Simulation summary

Si$_{5}$GeP$_{8}$ [R$\bar{3}$m]
functional: r2SCAN+rVV10
cell volume per atom: 17 Å^3/atom

SrMgAu$_{2}$In$_{2}$ [P$\bar{3}$m1]
functional: DFT-HSE06
cell volume per atom: 24 Å^3/atom

Sr2Sc3InO8 [Cm], +0.75% biaxial strain in the (100) plane
functional: DFT-PBEsol
strain energy: 1.156 meV/atom
mean in-plane stress (negative in compression): 1.941 GPa

AgZn$_{2}$InO$_{4}$ [I$\bar{4}$2m], -3% uniaxial strain along [110], other dimensions held
functional: DFT-HSE06
calculated smallest valence-to-conduction band gap at the same k-point: 1.187 eV
strain energy: 6.684 meV/atom
uniaxial tensile stress (negative in compression): -5.195 GPa

BaRh$_{2}$Sn [R$\bar{3}$m], -1.5% uniaxial strain along [0001]
functional: PBEsol+DMFT
calculated band gap: 0.0 eV

barium monoferrite (BaFe$_{2}$S$_{4}$)
functional: DFT-HSE06
calculated band gap: 2.5 eV

MgZnSeS [Pna2$_{1}$]
functional: DFT (LDA)
ΔH$_{mix}$ relative to MgZnS$_{2}$ (Pna21) and MgZnSe$_{2}$ (Pna21): 0.182 meV/atom

La3AlS [Pm-3m]
functional: PET-OMat-S (machine-learned potential)
minimum optical phonon frequency ω$_{min}$ at the Γ point (imaginary modes negative): 46.38 cm-1

MgHgS$_{2}$ [P$\bar{4}$m2], at 4 GPa
functional: DFT-PBEsol
remark: without LO-TO splitting
maximum zone-center phonon frequency (no LO-TO splitting): 391 cm-1

GeSi4 [I-4m2], at 1 GPa
functional: SCAN
calculated band gap: 0.7 eV
experiment: Si0.8Ge0.2 (alloy, amorphous): optical gap = 1.62 eV (film, hydrogenated (a-Si1-xGex:H), glow discharge)

YAgSSe [Cmm2], +2.25% uniaxial strain along [010]
functional: WC
calculated smallest valence-to-conduction band gap at the same k-point: 0.789 eV

NiZn8 [I4/mmm], on the lattice of NiAg8
functional: HSE03
calculated band gap: 0.0 eV